Formula, Space group, Theory, Total magnetic moment per atom [μB per atom]
Rh2ThB2, I4/mmm, DFT (PBEsol), 0.00
YKO2, P6_3/mmc, r2SCAN+rVV10, 0.00
Ir6MoLi, P4/mmm, DFT (r2SCAN), 0.00
Bi2Au3Na2Rb, P-3m1, r2SCAN+rVV10, 0.00